willemite-II Si3N4 / GGA-PBE / density 3.412 g/cc / mean nearest-neighbour (NN) spacing 1.756 Å / a-axis lattice constant 6.488 Å / minimum pair distance r_min around Si sites 1.756 Å; vs expt.: Si3N4 (phase not stated): density = 3.17 g/cm³ (ceramic, hot isostatically pressed, not stated)
PbGeF8 (C2/m) / PBE+D3(BJ) / density 5.178 g/cc / mean nearest-neighbour (NN) spacing 1.904 Å / lattice constant b 4.158 Å / c-axis length 8.180 Å / lattice parameter β (conventional cell) 116.8 deg / average nearest-neighbor distance at the 6-coordinate Pb site 2.095 Å
AuMn (Pm-3m) / GGA-PBEsol (remark: not the ground state) / density 13.16 g/cc / mean nearest-neighbour (NN) spacing 2.743 Å / a-axis lattice constant 3.168 Å / average nearest-neighbor distance at the 8-coordinate Mn site 2.743 Å; vs expt.: a = 3.255 Å (β, CsCl type)
ZnSnO2 (Cmc21) / rev-vdW-DF2 / density 6.513 g/cc / mean nearest-neighbour (NN) spacing 2.040 Å / a-axis lattice constant 4.424 Å / lattice constant b 5.018 Å / c-axis length 9.926 Å / average nearest-neighbor distance at the 2-coordinate Zn site 2.036 Å
WTi3Si8 (Amm2) / r²SCAN / density 5.298 g/cc / mean nearest-neighbour (NN) spacing 2.457 Å / a-axis lattice constant 6.922 Å / lattice constant b 3.517 Å / c-axis length 14.21 Å / average nearest-neighbor distance at the 12-coordinate Si site 2.814 Å
BaSrSn6 (Fm-3m) / r²SCAN / density 6.583 g/cc / mean nearest-neighbour (NN) spacing 3.470 Å / a-axis lattice constant 9.815 Å / average nearest-neighbor distance at the 12-coordinate Sn site 3.470 Å
Al2Zn3Pt3 (R3m) / GGA-PBEsol / density 10.92 g/cc / mean nearest-neighbour (NN) spacing 2.488 Å / a-axis lattice constant 4.125 Å / c-axis length 25.85 Å / average first-shell bond length around the Al site 2.670 Å
PbAgPtMn (P4/nmm) / GGA-PBEsol / density 13.09 g/cc / mean nearest-neighbour (NN) spacing 2.807 Å
ordered Hf0.5Ti0.5O2 (I41/a) / LDA / density 7.899 g/cc / mean nearest-neighbour (NN) spacing 1.883 Å / a-axis lattice constant 4.889 Å / c-axis length 10.21 Å / minimum pair distance r_min around Ti sites 1.838 Å; vs expt.: Hf0.5Ti0.5O2 (Pbcn): density = 7.21 g/cm³
ordered SnS0.5Se0.5 (Pmc21) / rVV10 / density 5.258 g/cc / mean nearest-neighbour (NN) spacing 2.721 Å / a-axis lattice constant 4.155 Å / lattice constant b 4.526 Å / c-axis length 11.70 Å / average nearest-neighbor distance at the 3-coordinate Sn site 2.768 Å
A15 Nb3Ge / GGA-PBE / density 8.493 g/cc / mean nearest-neighbour (NN) spacing 2.656 Å / a-axis lattice constant 5.160 Å / average nearest-neighbor distance at the 14-coordinate Nb site 2.998 Å; vs expt.: density = 8.47 g/cm³ (β-W type, X-ray density), a = 5.152 Å (A15, neutron irradiated to 0.75e19 n/cm2, disordered, X-ray diffraction)
W2SeTe3 (P-3m1) / rev-vdW-DF2 / density 9.493 g/cc / mean nearest-neighbour (NN) spacing 2.677 Å / a-axis lattice constant 3.476 Å / c-axis length 27.73 Å
fluorite-type CoSi2 (Fm-3m), (110)-plane biaxial strain: -1.5% / GGA-PBEsol / density 5.190 g/cc / mean nearest-neighbour (NN) spacing 2.277 Å / shortest Co nearest-neighbour distance 2.277 Å / d_max from Co to its first coordination shell 2.297 Å / strain perpendicular to the (110) plane 1.235 %; vs expt.: unstrained CoSi2 (cubic, Fm-3m): density = 4.9 g/cm³ (298 K)
Ru3Ta (Pm-3m) / GGA-PBEsol / density 14.04 g/cc / mean nearest-neighbour (NN) spacing 2.726 Å / a-axis lattice constant 3.855 Å / average nearest-neighbor distance at the 12-coordinate Ta site 2.726 Å
Hf2WRuN4 (Pmmm) / GGA-PBE / density 13.26 g/cc / mean nearest-neighbour (NN) spacing 2.212 Å / a-axis lattice constant 3.191 Å / lattice constant b 4.429 Å / c-axis length 6.186 Å / average nearest-neighbor distance at the 6-coordinate W site 2.217 Å
Cd6S3SeTe2 (P3m1) / GGA-PBE / density 5.101 g/cc / mean nearest-neighbour (NN) spacing 2.651 Å / a-axis lattice constant 4.388 Å / c-axis length 21.57 Å / average nearest-neighbor distance at the 4-coordinate Cd site 2.695 Å